LAK on r2SCAN geometries predicts that an O atom (neighbours Ga at 1.90 Å (which has 4 O), In at 2.12 Å (5 O), In at 2.30 Å (5 O), In at 2.59 Å (6 O); 3.93 Å from the defect) at an O vacancy (charge +2; the missing O was bonded to 1 In, 1 Ga and 1 Zn; nearest metals In at 2.2 Å, Ga at 2.4 Å, Zn at 2.7 Å, Zn at 2.8 Å and In at 3.2 Å) in amorphous InGaZnO4 (remark: such values missed their lab check; a learned potential made the glass; the sign means little, as η is near 1) has a ¹⁷O C_Q of 3.41 MHz and an electric field gradient asymmetry parameter of 0.92. r2SCAN with semicore states predicts that an O atom (bonded to 3 In and 1 Zn at 2.09 to 2.34 Å) in amorphous oxide of In and Zn in the atomic ratio 1:1 (quenched, defect-free, sample ID 4) (remark: such values missed their lab check; a learned potential made the glass) has a ¹⁷O C_Q of 3.47 MHz. DFT-r2SCAN gives an O atom (bonded to 1 In and 2 Ga; 2.84 Å from the defect) at an O vacancy holding two H (charge 0; as two H on metals; the missing O was bonded to 4 Ga; nearest metals Ga at 1.6 Å, Ga at 2.1 Å, Ga at 2.3 Å, Ga at 2.3 Å and Ga at 3.2 Å) in amorphous In-Ga oxide (In:Ga = 1:2) (remark: such values missed their lab check; a learned potential made the glass) a ¹⁷O C_Q of 5.46 MHz and an electric field gradient asymmetry parameter of 0.47. LAK on r2SCAN geometries gives an O atom (bonded to 3 In and 1 Ga; 3.61 Å from the defect) at an O vacancy (charge +2; the missing O was bonded to 2 In and 1 Ga; nearest metals Ga at 1.8 Å, In at 2.5 Å, In at 2.6 Å, In at 2.9 Å and In at 3.4 Å) in amorphous oxide of In and Ga in the atomic ratio 2:1 (remark: such values missed their lab check; a learned potential made the glass; includes a lasting rearrangement of the glass) a ¹⁷O C_Q of -2.62 MHz. HSE06 on r2SCAN geometries predicts that an O atom (bonded to 3 In; to 3 In and 1 Zn without the defect; 2.77 Å from the defect) at an O vacancy holding one H (charge +1; as H on metal; the missing O was bonded to 1 In and 3 Zn; nearest metals Zn at 1.6 Å, Zn at 2.3 Å, In at 2.3 Å, Zn at 2.9 Å and Zn at 3.6 Å) in amorphous In-Zn oxide (In:Zn = 1:2) (remark: such values missed their lab check; a learned potential made the glass; includes a lasting rearrangement of the glass) has a ¹⁷O C_Q of 1.97 MHz. DFT-r2SCAN predicts that an O atom (bonded to 1 In, 1 Ga and 2 Zn; 3.83 Å from the defect) at interstitial H (charge +1; as a hydroxyl; nearest metals Zn at 2.3 Å, Ga at 2.4 Å, Ga at 2.7 Å, Zn at 2.9 Å and Zn at 3.1 Å) in a-In–Ga–Zn–O with cation ratio In:Ga:Zn = 1:1:2 (remark: such values missed their lab check; a learned potential made the glass; includes a lasting rearrangement of the glass) has a ¹⁷O C_Q of -2.43 MHz and an electric field gradient asymmetry parameter of 0.60. LAK on r2SCAN geometries gives an O atom (bonded to 3 In; 3.67 Å from the defect) at interstitial H (charge -1; as a hydroxyl; nearest metals In at 2.5 Å, In at 2.5 Å, In at 2.6 Å, In at 2.8 Å and In at 2.8 Å) in glassy In2O3 (remark: such values missed their lab check; a learned potential made the glass; it may ionize in a larger cell; metals trap two of the electrons, and in HSE06 such forms are almost never as stable as charge +1; includes a lasting rearrangement of the glass) a ¹⁷O C_Q of 4.39 MHz. HSE06 on r2SCAN geometries predicts that an O atom (bonded to 3 In and 1 Zn; to 3 In without the defect; 3.30 Å from the defect) at interstitial H (charge -1; as a hydroxyl; nearest metals Ga at 2.3 Å, In at 2.4 Å, In at 2.6 Å, Zn at 2.7 Å and In at 2.7 Å) in amorphous In-Ga-Zn oxide (In:Ga:Zn = 4:1:1) (remark: such values missed their lab check; a learned potential made the glass; metals trap two of the electrons, and in HSE06 such forms are almost never as stable as charge +1) has a ¹⁷O C_Q of -3.14 MHz. LAK on r2SCAN geometries predicts that an O atom (bonded to 4 In; 3.12 Å from the defect) at an O vacancy (charge +2; the missing O was bonded to 3 In and 1 Zn; nearest metals In at 2.5 Å, In at 2.5 Å, In at 2.6 Å, Zn at 2.7 Å and In at 3.3 Å) in a-In–Ga–Zn–O with cation ratio In:Ga:Zn = 10:1:1 (remark: such values missed their lab check; a learned potential made the glass) has a ¹⁷O C_Q of -1.93 MHz. LAK on r2SCAN geometries predicts that an O atom (bonded to 3 In; 3.46 Å from the defect) at interstitial H (charge +1; as a hydroxyl; nearest metals Ga at 2.4 Å, In at 2.6 Å, In at 2.9 Å, Zn at 3.0 Å and Ga at 3.1 Å) in amorphous In-Ga-Zn oxide (In:Ga:Zn = 2:3:1) (remark: such values missed their lab check; a learned potential made the glass; includes a lasting rearrangement of the glass; the sign means little, as η is near 1) has a ¹⁷O C_Q of 3.60 MHz. HSE06 on r2SCAN geometries predicts that an O atom (bonded to 3 In and 1 Zn at 1.98 to 2.23 Å) in a-In–Ga–Zn–O with cation ratio In:Ga:Zn = 3:1:2 (quenched, defect-free, sample ID 1) (remark: such values missed their lab check; a learned potential made the glass) has a ¹⁷O C_Q of 2.25 MHz. DFT-r2SCAN gives an O atom (bonded to 1 Ga and 2 Zn; to 1 Ga and 3 Zn without the defect; 2.96 Å from the defect) at an O vacancy holding one H (charge +1; as H on metal; the missing O was bonded to 4 Zn; nearest metals Zn at 1.8 Å, Zn at 2.0 Å, Zn at 2.5 Å, Zn at 3.0 Å and Ga at 3.0 Å) in amorphous oxide of Ga and Zn in the atomic ratio 1:2 (remark: such values missed their lab check; a learned potential made the glass) a ¹⁷O C_Q of 4.02 MHz and an electric field gradient asymmetry parameter of 0.83.